Simulation summary

Task: estimate the RPBE//r2SCAN+rVV10 result for the removal of one surface atom as H2O(g) on initially bare α-quartz SiO2(0001), closed by siloxane bridges, after adsorbing 2.8 HBr per nm² (1.44 nm² cell) (remark: not checked against measurements; a rebuilt layer, which a real surface needn't reach; an upper bound).
Answer: removal energy (at the easiest site found, with any ligands taken from the surface) 0.57 eV

Task: estimate the r2SCAN result for a platinum substitutional on tungsten (PtW) in WC (tungsten monocarbide) (space group No. 187) (rich limits set by the pure elements or spontaneous vacancies, ignoring other compounds) (remark: not checked against measurements).
Answer: solution energy (W-rich, Pt from bulk Pt) 3.35 eV and solution energy (C-rich, Pt from bulk Pt) 2.89 eV

Q: What does r2SCAN on HSE06 geometries give for the hydrogen-niobium pair (Hᵢ–Nb_Hf) in monoclinic hafnium(IV) oxide (space group No. 14) (charge -1, spin 1/2, about C1 symmetry, nucleus: Nb with 1 H at 1.76 Å and 7 O at 2.08 to 2.32 Å, part of the defect and with the most spin) (remark: not checked against measurements)?
A: The quadrupole coupling eQVzz/h of ⁹³Nb is -42.1 MHz.

Task: estimate the r2SCAN result for O trapped at a vacancy of W in W₂C (tungsten hemicarbide) (space group No. 162) (O next to 3 W and 1 C).
Answer: Bader charge of O -1.11 e and Bader volume of O 9.9 Å³

Q: What does r2SCAN give for a zirconium substitutional on gallium (ZrGa) in cubic gallium monophosphide (net spin 0 μB at charge +1 and 1 μB at charge 0)?
A: The mass-weighted displacement ΔQ between the charge states (+1/0) is 1.08 amu^½ Å and the largest displacement of an atom between the charge states (+1/0) is 0.04 Å.

Task: estimate the r2SCAN+rVV10 result for a bilayer of GaSe-type Ga2SSe (Se-Ga-Ga-S from the bottom) on GaS in AbbA AbbA stacking (sites lettered from the bottom, anions in capitals, strained to a common lattice) (remark: not checked against measurements).
Answer: energy relative to AbbA BccB stacking 60.13 meV per unit cell, interlayer spacing between the facing atomic planes 3.885 Å and electrostatic potential step (vacuum above minus below) -231.4 mV

Task: estimate the PBEsol ΔSCF on r2SCAN+rVV10 geometries result for a surface Ti atom (bonded to 5 N, and to O of the adsorbate; level with the adsorbate-free surface's top heavy atom; one of 3 alike) beside the adsorbed product of the step Ti(OiPr)4 → Ti(OiPr)3* + OiPr* on clean TiN(100) slab (coverage 0.86 per nm²) (remark: its lab check passed, but had no case like this; not fully relaxed in its magnetic state; the product may have lower forms).
Answer: core-level Ti 2p3/2 binding-energy shift (relative to the substrate's own line) 0.20 eV

Q: What does r2SCAN give for Au at the Σ13 (320)[001] STGB in fcc Cu (substituting for Cu 1.3 Å from the boundary plane, one solute atom per 0.69 nm²) (remark: this method missed its lab check)?
A: The segregation energy from a substitutional site in bulk Cu (negative if bound) is -0.20 eV.

Q: What does r2SCAN+rVV10//rev-vdW-DF2 give for SiF* on Si-terminated HfSi(210) (cell axes b < c < a) (remark: the same calculation in rev-vdW-DF2 missed its lab check; some starts fell apart, so it may be short-lived)?
A: The formation energy (against HF(g), SiH4(g) and H2(g)) is -1.12 eV.

Task: estimate the PBEsol result for randomly placed Hf atoms on Mo sites in Mo (molybdenum) (space group No. 229) (3.0 per 100 lattice sites).
Answer: shortest distance from Hf to the nearest Hf 2.81 Å, shortest distance from Hf to the nearest Mo 2.71 Å and shortest distance from Mo to the nearest Mo 2.61 Å

Q: What does harmonic transition-state theory on rev-vdW-DF2 give for the reaction CH3O* → CH3* + O* on Hf/N-terminated HfN(100) (remark: this method missed its lab check on barriers)?
A: The log10 of the forward rate constant in s⁻¹ (200 °C) is -8.1, the log10 of the forward rate constant in s⁻¹ (300 °C) is -4.5, the log10 of the forward rate constant in s⁻¹ (400 °C) is -2.0 and the log10 of the backward rate constant in s⁻¹ (300 °C, per site at unit coverages) is -9.2.

Task: estimate the PBE0-D3(BJ)/SMD//B3LYP-D4 result for the Si(OH)₃-NHSiH₃ + H2O reaction in aqueous solution (Si–N cleavage, silicon nitride cluster model) (1 further explicit water, in pure water, associative path) (remark: this method missed its lab check; the change with temperature is unreliable; ωB97M-V's Si-N barriers are far below those from measured etch rates).
Answer: log10 of the Eyring rate per bond in s⁻¹ (80 °C, in pure water) -2.1 and log10 of the Eyring rate per bond in s⁻¹ (160 °C, in pure water) -0.9

Q: What does HSE06 give for interstitial N near the Si(001)/Si₄O₅N₂ interface (1.5 Å into the Si from interface 2, bonded to 3 Si at charge +1, bonded to 2 Si at charge -1) (remark: one site in one model; the defect moves or rebonds away from this site)?
A: The net spin moment (charge state +1) is 0.00 μB, the length of the N atom's shortest bond, to Si (charge state +1) is 1.724 Å and the intrinsic atomic orbital (IAO) charge of the N atom (charge state +1) is -1.06 e.

Task: estimate the r2SCAN+rVV10 result for polar o-ZrO₂ co-doped with cation-site La (3.12%) and anion-site Cl (1.56%) (stress-free, one quasi-random Zr31LaO63Cl cell, uniform polarization reversal with the polar and spacer layers swapping roles) (remark: this method missed its lab check; another path to the same state is lower; real films switch at far lower fields).
Answer: intrinsic coercive field from the path's steepest slope (forward) 13.4 MV/cm and intrinsic coercive field from the path's steepest slope (backward) 10.0 MV/cm

Task: estimate the DD-RSH-CAM result for Rh on Mo's site in 3R-MoS2 (space group R3m) (remark: a charge may not be stable).
Answer: lowest stable charge -2 e

Task: estimate the r2SCAN with semicore states result for an O atom (bonded to 4 In at 2.08 to 2.25 Å) in In-Zn-O in the amorphous phase (In:Zn at. ratio 5:1) (defect-free, quenched sample 4) (remark: such values missed their lab check; a learned potential made the glass).
Answer: quadrupole coupling C_Q of ¹⁷O 2.28 MHz